Computed values

Compound	Space group	System	Theory	Remark	Isotropic ⁸⁷Sr hyperfine coupling constant [MHz]	Dipolar hyperfine coupling constant T of ⁸⁷Sr (A∥ = a_iso + 2T) [MHz]
tetragonal strontium titanate	I4/mcm, no. 140	Vac_Sr, charge -1, spin 1/2, about C1 symmetry, nucleus: Sr with 12 O at 2.55 to 3.03 Å, 3.03 Å from the atom with the most spin	r2SCAN on HSE06 geometries	this charge is never the stable one; some of the distortion may be the host's own; the isotropic part lacks core polarization	3.91	0.02